* In2Ga2BAs5 (Imm2), Imm2 configuration, 60% heteroatomic pairs: r2SCAN meta-GGA cell volume per atom 22.9 Å³ per atom
* InGa5P2Sb4 (P3m1): N12 cell volume per atom 26.4 Å³ per atom
* Hf4VS8Te2 (P3m1): r2SCAN+rVV10 cell volume per atom 23.2 Å³ per atom
* TiVN2 (R-3m), -0.75% biaxial strain in the (0001) plane: r2SCAN meta-GGA cell volume per atom 9.0 Å³ per atom